Computed values

| crystal | space group | functional | permittivity at 633 nm (ε1) | permittivity at 633 nm (ε2) |
|---|---|---|---|---|
| Ca3Pd4As4 | Pmmm | r2SCAN | 0.68 | 11 |
| Au4 In2 Sb1 Sn1 | Fmmm | r2SCAN | -28 | 27 |
| Ni7 Sc6 Zn16 | Fm-3m | r2SCAN | -4.0 | 15 |
| In12 Mg3 Sn1 | P4/mmm | r2SCAN | -43 | 15 |
| Al4 La3 Pd2 | C2/m | r2SCAN | -2.7 | 21 |
| Pa7Te | Fm-3m | r2SCAN | -16 | 37 |
| Au1 C2 Zr4 | Cmcm | r2SCAN | 0.93 | 11 |
| ordered Hf0.3Zr0.7 | Immm | r2SCAN | -1.6 | 23 |
| In2 Ir2 Zn1 | C2/c | r2SCAN | -1.7 | 19 |
| Ga5 Rh9 Sr4 | R-3m | r2SCAN | -6.8 | 17 |
| Au5 In4 Ni1 | C2/m | r2SCAN | -13 | 17 |
| Ir4PtGa5 | P4/mmm | r2SCAN | -1.9 | 13 |
| Au1 C3 V4 | P63/mmc | r2SCAN | -7.8 | 20 |
| Al1 Ga2 Sr2 | C2/m | r2SCAN | 2.4 | 21 |
| Ba2LaIr | R3m | r2SCAN | 0.94 | 11 |
| C1 N1 Ta4 | C2/m | r2SCAN | 1.6 | 20 |
| platinum ditelluride | P63mc | r2SCAN+rVV10 | 4.8 | 23 |
| Hf1 Sn2 | Cmcm | r2SCAN | 4.8 | 27 |
| Cu2 In5 Mg4 | P2/m | r2SCAN | -31 | 17 |
| Pd6Te | R-3m | r2SCAN | -8.3 | 19 |
| HfMo2 | P63/mmc | r2SCAN | -3.9 | 39 |
| YSc2AlO | P4/mmm | r2SCAN | 2.8 | 26 |
| ScZrIn6 | P4/mmm | r2SCAN | -5.1 | 31 |
| Co1 Ir1 Ti2 Y1 | I4mm | r2SCAN | 3.7 | 19 |